Computed values

formula	space group	functional	result
Ag5GaAl6	#12	r²SCAN	elastic constant (C44) 40.4 GPa; elastic constant (C55) 40.3 GPa; elastic constant (C66) 26.0 GPa; elastic constant (C15) 10.7 GPa; elastic constant (C25) -10.3 GPa; elastic constant (C35) 2.4 GPa
La6Co2N	#12	r2SCAN+rVV10	elastic constant (C44) 6.0 GPa; elastic constant (C55) 16.8 GPa; elastic constant (C66) 8.3 GPa; elastic constant (C15) 6.8 GPa; elastic constant (C25) 7.7 GPa; elastic constant (C35) 16.2 GPa
TaNb2Ru	#216	r²SCAN	elastic constant (C11) 395 GPa; elastic constant (C12) 140 GPa; elastic constant (C44) 74.0 GPa
alpha-BaZr(PO4)2	#12	r²SCAN	elastic constant (C44) 44.9 GPa; elastic constant (C55) 30.3 GPa; elastic constant (C66) 40.6 GPa; elastic constant (C15) -13.2 GPa; elastic constant (C25) -17.4 GPa; elastic constant (C35) -5.8 GPa
C8H15AlN4O8P2	#2	r2SCAN+rVV10	elastic constant (C24) 4.1 GPa; elastic constant (C25) 7.9 GPa; elastic constant (C26) -11.1 GPa; elastic constant (C34) 1.3 GPa; elastic constant (C35) 5.2 GPa; elastic constant (C36) 1.0 GPa
CsSbCl4	#12	r2SCAN+rVV10	elastic constant (C46) -0.8 GPa
Ba3AlBi3	#64	r2SCAN+rVV10	elastic constant (C11) 61.8 GPa; elastic constant (C12) 16.5 GPa; elastic constant (C13) 12.4 GPa; elastic constant (C22) 60.9 GPa; elastic constant (C23) 16.6 GPa; elastic constant (C33) 67.6 GPa
Mo3Fe3C	#227	r²SCAN	elastic constant (C11) 399 GPa; elastic constant (C12) 142 GPa; elastic constant (C44) 104 GPa
CaIrIn2	#63	r²SCAN	elastic constant (C11) 102 GPa; elastic constant (C12) 55.8 GPa; elastic constant (C13) 88.0 GPa; elastic constant (C22) 99.6 GPa; elastic constant (C23) 50.6 GPa; elastic constant (C33) 108 GPa
Ba4Nb14O23	Cmmm	r²SCAN	elastic constant (C44) 105 GPa; elastic constant (C55) 87.2 GPa; elastic constant (C66) 64.5 GPa
Pb3O2I2	Pnma	r2SCAN+rVV10	elastic constant (C44) 14.3 GPa; elastic constant (C55) 8.5 GPa; elastic constant (C66) 5.8 GPa
CuAl5Se8	#5	r²SCAN	elastic constant (C44) 37.6 GPa; elastic constant (C55) 17.0 GPa; elastic constant (C66) 38.0 GPa; elastic constant (C15) 0.4 GPa; elastic constant (C25) 0.0 GPa; elastic constant (C35) -0.2 GPa
Ti5Ni4P4	#87	r²SCAN	elastic constant (C16) -5.9 GPa
Sc5MgGa4	P4/mmm	r²SCAN	elastic constant (C11) 93.9 GPa; elastic constant (C12) 68.5 GPa; elastic constant (C13) 63.8 GPa; elastic constant (C33) 88.5 GPa; elastic constant (C44) 74.8 GPa; elastic constant (C66) 67.3 GPa
Ba3SnP3	#14	r2SCAN+rVV10	elastic constant (C46) 1.2 GPa
La6CN3F2	C2/m	r²SCAN	elastic constant (C46) 15.1 GPa